DFT results

| formula | symmetry | case | method | remark | surface energy γ [J/m2] | lab value |
|---|---|---|---|---|---|---|
| half-Heusler BiCoZr | - | (110) surface, 11.0 Å thick film | PET-OMat-S (machine-learned potential) | - | 1.37 | - |
| CsCl-type BeCo | - | (110) surface, 5.5 Å thick film | PBE | - | 2.73 | - |
| O2Ti | No. 180 | (10-11) surface, 3.9 Å thick film | PBEsol+U | - | 0.54 | O2Ti (rutile, P42/mnm): mean surface energy = 2.2 J/m² (calorimetry) |
| CoNi | R-3m | (10-10) surface, 4.9 Å film | SevenNet-0 (machine-learned potential) | - | 2.26 | - |
| Pb2Pd | No. 140 | (101) surface, 8.9 Å thick film | r²SCAN | doubtful: it includes the strain energy of another functional's geometry | 0.54 | - |
| CMoTi | No. 119 | (100) surface, 4.2 Å thick film | PBEsol | - | 2.29 | - |
| MnNiSeTe | P3m1 | (11-20) surface, 5.8 Å film | r²SCAN | doubtful: it includes the strain energy of another functional's geometry | 0.52 | - |
| ordered ZnS0.5Se0.5 | No. 160 | (11-20) surface, 5.8 Å thick film | PBE | - | 0.47 | - |
| AlInGa4As6 | Cm | (010) surface, 12.2 Å film | LDA | doubtful: it includes the strain energy of another functional's geometry | 0.78 | - |
| IrO4Rh | No. 65 | (010) surface, 12.7 Å thick film | PBEsol | - | 1.35 | - |
| GeHfMn | No. 189 | (10-10) surface, 17.0 Å thick film | SevenNet-0 (machine-learned potential) | - | 1.92 | - |
| GaInO3 | No. 148 | (0001) surface, 14.1 Å thick film | PBE+D4 | doubtful: it includes the strain energy of another functional's geometry | 1.44 | - |